Relaxed structures from a DFT study of Ta(CH3)2(NH2)Cl2 adsorbed on N-terminated ε-TaN(10-11)

They can include metastable forms and reference structures, such as a clean host or a free molecule. Learned potentials proposed many of the starting structures, and made any amorphous part.

A slab (C2Cl2H8N49Ta49), relaxed in rev-vdW-DF2 with the first 56 atoms held:
110
Lattice="10.7408 0 0 0 10.4199 0 0 0 27.5" pbc="T T F"
N 3.712 1.023 6
N 9.083 3.628 6
N 3.712 6.233 6
N 9.083 8.838 6
Ta 5.541 0 6.553
Ta 0.17 2.605 6.553
Ta 5.541 5.21 6.553
Ta 0.17 7.815 6.553
Ta 2.224 0 6.961
N 7.594 0.559 6.961
Ta 7.594 2.605 6.961
N 2.224 3.164 6.961
Ta 2.224 5.21 6.961
N 7.594 5.769 6.961
Ta 7.594 7.815 6.961
N 2.224 8.374 6.961
Ta 9.648 0 7.369
Ta 4.277 2.605 7.369
Ta 9.648 5.21 7.369
Ta 4.277 7.815 7.369
N 0.735 1.023 7.922
N 6.106 3.628 7.922
N 0.735 6.233 7.922
N 6.106 8.838 7.922
N 5.292 1.023 8.447
N 10.662 3.628 8.447
N 5.292 6.233 8.447
N 10.662 8.838 8.447
Ta 7.12 0 9
Ta 1.75 2.605 9
Ta 7.12 5.21 9
Ta 1.75 7.815 9
Ta 3.803 0 9.408
N 9.174 0.559 9.408
Ta 9.174 2.605 9.408
N 3.803 3.164 9.408
Ta 3.803 5.21 9.408
N 9.174 5.769 9.408
Ta 9.174 7.815 9.408
N 3.803 8.374 9.408
Ta 0.486 0 9.816
Ta 5.857 2.605 9.816
Ta 0.486 5.21 9.816
Ta 5.857 7.815 9.816
N 2.315 1.023 10.369
N 7.685 3.628 10.369
N 2.315 6.233 10.369
N 7.685 8.838 10.369
N 6.872 1.023 10.894
N 1.501 3.628 10.894
N 6.872 6.233 10.894
N 1.501 8.838 10.894
Ta 8.7 0 11.447
Ta 3.33 2.605 11.447
Ta 8.7 5.21 11.447
Ta 3.33 7.815 11.447
Ta 5.399 5.182 11.846
N 0.018 5.77 11.848
N 5.38 8.357 11.84
N 0.011 0.562 11.869
Ta 0.025 2.597 11.862
N 5.383 3.144 11.859
Ta 0.032 7.808 11.856
Ta 5.382 10.402 11.851
Ta 7.435 2.611 12.259
Ta 2.072 5.206 12.265
Ta 7.439 7.809 12.255
Ta 2.064 10.414 12.303
N 3.887 1.013 12.809
N 9.267 3.635 12.775
N 3.914 6.213 12.778
N 9.284 8.851 12.796
N 3.035 3.586 13.334
N 8.435 6.232 13.324
N 3.051 8.788 13.327
N 8.399 1.018 13.386
Ta 10.28 0.034 13.938
Ta 4.989 2.575 13.925
Ta 10.351 5.22 13.915
Ta 4.982 7.787 13.911
Ta 6.841 10.36 14.219
N 6.978 3.216 14.307
Ta 6.884 5.231 14.267
N 1.679 5.723 14.327
N 7.002 8.345 14.329
N 1.607 0.561 14.418
Ta 1.531 2.649 14.383
Ta 1.594 7.789 14.376
Ta 9.003 2.717 14.631
Ta 3.725 5.226 14.586
Ta 9.089 7.855 14.576
Ta 3.721 10.316 14.691
N 5.424 0.946 15.119
N 10.7 3.644 15.128
N 5.375 6.17 15.163
N 10.723 8.841 15.272
N 9.656 1.102 15.895
H 1.556 6.837 16.313
Ta 1.285 9.94 16.331
H 8.989 0.495 16.382
H 10.281 1.502 16.612
H 4.337 9.368 16.844
Cl 1.695 2.095 16.942
C 1.818 7.764 16.891
C 3.55 10.141 16.984
H 2.847 7.624 17.246
H 3.999 0.68 17.267
H 1.115 7.631 17.729
H 2.997 9.788 17.879
Cl 0.196 9.964 18.473
